PBEsol + spin-orbit coupling predicts that orthorhombic Np (space group Pnma, #62) has a (1/ρ)(dρ/dT) at 300 K of 0.35 % per K, a specific electrical resistance at 77 K of 18 μΩ cm, a resistivity of a 8 nm nanowire along the most favorable of the three axes at 300 K of 100 μΩ cm, a current-weighted electron mean free path at 300 K of 1.6 nm, a transport relaxation time τtr (Drude model, 300 K) of 12 fs and a κel at 300 K from the Wiedemann–Franz relation of 7.5 W m⁻¹ K⁻¹.